First-principles data

We ran RPBE on r²SCAN geometries on Ag solute in zirconium nitride [Fm3̄m] (chemical potentials bounded by the elemental phases or spontaneous vacancy formation, competing compounds not considered) (remark: not checked against measurements) and found that its activation energy for interstitial diffusion at equilibrium under Zr-rich conditions, referenced to the most stable site is 6.99 eV and its activation energy for interstitial diffusion at equilibrium under N-rich conditions, referenced to the most stable site is 8.96 eV.

When dissolved Ru in NbN [P-6m2] (rich limits set by the pure elements or spontaneous vacancies, ignoring other compounds) is calculated with optB86b-vdW on r²SCAN geometries (remark: not checked against measurements), the activation energy for interstitial diffusion at equilibrium under Nb-rich conditions, referenced to the most stable site is 8.22 eV and the activation energy for interstitial diffusion at equilibrium under N-rich conditions, referenced to the most stable site is 10.89 eV.

We ran optB86b-vdW on r²SCAN geometries on Ag solute in nickel monosilicide [Pnma] (chemical potentials bounded by the elemental phases or spontaneous vacancy formation, competing compounds not considered) (remark: not checked against measurements) and found that its activation energy for interstitial diffusion at equilibrium under Ni-rich conditions, referenced to the most stable site is 4.11 eV and its activation energy for interstitial diffusion at equilibrium under Si-rich conditions, referenced to the most stable site is 3.37 eV.

When dissolved Si in Nb2N [P-31m] (rich limits set by the pure elements or spontaneous vacancies, ignoring other compounds) is calculated with r²SCAN (remark: not checked against measurements; a lower, disordered structure isn't counted; this route is in doubt), the activation energy for interstitial diffusion at equilibrium under Nb-rich conditions, referenced to the most stable site is 4.15 eV and the activation energy for interstitial diffusion at equilibrium under N-rich conditions, referenced to the most stable site is 4.36 eV.

We ran RPBE on r²SCAN geometries on Na solute in molybdenum disilicide [I4/mmm] (chemical potentials bounded by the elemental phases or spontaneous vacancy formation, competing compounds not considered) (remark: not checked against measurements; may not be converged with the cell's size; this route is in doubt) and found that its activation energy for interstitial diffusion at equilibrium under Mo-rich conditions, referenced to the most stable site is 6.63 eV and its activation energy for interstitial diffusion at equilibrium under Si-rich conditions, referenced to the most stable site is 5.98 eV.

When Al solute in titanium diboride [P6/mmm] (chemical potentials bounded by the elemental phases or spontaneous vacancy formation, competing compounds not considered) is calculated with PBEsol on r²SCAN geometries (remark: not checked against measurements; may not be converged with the cell's size; this route is in doubt), the activation energy for interstitial diffusion at equilibrium under Ti-rich conditions, referenced to the most stable site is 8.69 eV and the activation energy for interstitial diffusion at equilibrium under B-rich conditions, referenced to the most stable site is 11.68 eV.

When Cu solute in dimolybdenum carbide [Pbcn] (chemical potentials bounded by the elemental phases or spontaneous vacancy formation, competing compounds not considered) is calculated with optB86b-vdW on r²SCAN geometries (remark: not checked against measurements), the activation energy for interstitial diffusion at equilibrium under Mo-rich conditions, referenced to the most stable site is 3.57 eV and the activation energy for interstitial diffusion at equilibrium under C-rich conditions, referenced to the most stable site is 3.85 eV.

We ran PBEsol on r²SCAN geometries on dissolved Mg in TiC [Fm-3m] (rich limits set by the pure elements or spontaneous vacancies, ignoring other compounds) (remark: not checked against measurements) and found that its activation energy for interstitial diffusion at equilibrium under Ti-rich conditions, referenced to the most stable site is 6.15 eV and its activation energy for interstitial diffusion at equilibrium under C-rich conditions, referenced to the most stable site is 6.82 eV.